Cu3Sn2Pb (R32) was studied in PET-OMat-S (machine-learned potential), where its bulk modulus K equals 66 GPa.
Within SevenNet-l3i5 (machine-learned potential), MgLa2ZrO6 (R3) is found to have a bulk modulus K of 106 GPa.
RhIrMo$_2$ (P4/mmm) was studied in GGA-PBEsol, where its bulk modulus K equals 319 GPa.
Within GGA-PBEsol, NbAlO$_4$ (F$\bar{4}$3m) is found to have a bulk modulus K of 96 GPa.
Within N12, Zn$_2$AgPt (Fm$\bar{3}$m) is found to have a bulk modulus K of 141 GPa.
Within HSE06, YAu2Ge2 (I4/mmm) is found to have a bulk modulus K of 105 GPa.
Co$_5$Nb (Cmmm) was studied in GGA-PBEsol, where its bulk modulus K equals 236 GPa.
Within LDA, ordered Mg$_{0.25}$Cd$_{0.25}$Zn$_{0.5}$S (R3m) is found to have a bulk modulus K of 79 GPa.
Within PET-OMAD-S (machine-learned potential), InAl5As3Sb3 (P3m1) is found to have a bulk modulus K of 55 GPa.
Within GGA-PBEsol, Zn2Ga3InO8 (R-3m) is found to have a bulk modulus K of 173 GPa.
Within GGA-PBEsol, LiNaKP (R3m) is found to have a bulk modulus K of 18 GPa.
Within GGA-PBEsol, Ca$_3$NF$_3$ (P2$_1$/m) is found to have a bulk modulus K of 65 GPa.
Within PET-OMat-S (machine-learned potential), RuW$_4$NbC$_6$ (P$\bar{6}$m2) is found to have a bulk modulus K of 342 GPa.
Within SevenNet-0 (machine-learned potential), CaTeF$_6$ (Fm$\bar{3}$m) is found to have a bulk modulus K of 58 GPa.
AlHf$_2$N (R$\bar{3}$m) was studied in GGA-PBEsol, where its bulk modulus K equals 158 GPa.
Mg2Sc2Cu3 (R-3m) was studied in PET-MAD-S 1.6 (machine-learned potential), where its bulk modulus K equals 61 GPa.
Mn7Al2 (P-3m1) was studied in GGA-PBEsol (remark: doubtful), where its bulk modulus K equals 182 GPa.
ordered HfPTe$_{0.5}$Se$_{0.5}$ (Imm2) was studied in BEEF-vdW, where its bulk modulus K equals 102 GPa.
AgCsS (P6$_3$/mmc) was studied in GGA-PBEsol, where its bulk modulus K equals 37 GPa.
Cd$_2$Sb$_2$O$_7$ (C2/m) was studied in SevenNet-0 (machine-learned potential), where its bulk modulus K equals 75 GPa.
Within PET-MAD-S 1.6 (machine-learned potential), InHf$_2$B$_2$ (Cmmm) (remark: doubtful: it relaxed to a cell whose proportions differ from the given one's by over 8%) is found to have a bulk modulus K of 116 GPa.
Within r²SCAN, wolframite-type NbScO$_4$ (P2/c) is found to have a bulk modulus K of 179 GPa.
Within MACE-MPA-0 (machine-learned potential), Cu2ScGaS4 (I-4) is found to have a bulk modulus K of 68 GPa.
ordered Sr$_{0.5}$Ca$_{1.5}$Ga (P4mm) was studied in PET-MAD-S 1.6 (machine-learned potential), where its bulk modulus K equals 24 GPa.
Within r²SCAN, Ag$_2$V (Cmcm) (remark: not the ground state; doubtful) is found to have a bulk modulus K of 93 GPa.
Within PET-OMAD-S (machine-learned potential), LiBiTe2 (R-3m) is found to have a bulk modulus K of 31 GPa.
BiMg$_2$Ba$_4$AsSb$_2$ (Pm) was studied in PET-MAD-S 1.6 (machine-learned potential), where its bulk modulus K equals 26 GPa.
Ga$_2$Rh$_3$Ca (P6/mmm) was studied in HSE06, where its bulk modulus K equals 137 GPa.
ScPtNiGa (P-6m2) was studied in PET-OMat-S (machine-learned potential), where its bulk modulus K equals 127 GPa.
Cd$_2$PAt (I$\bar{4}$2d) was studied in GGA-PBEsol, where its bulk modulus K equals 37 GPa.
Within GGA-PBEsol, ZnCu$_2$AsS$_4$ (I$\bar{4}$2m) is found to have a bulk modulus K of 80 GPa.
Within PET-OMAD-S+D3(BJ) (machine-learned potential), MgCd2Zn3Te6 (Pmm2) is found to have a bulk modulus K of 48 GPa.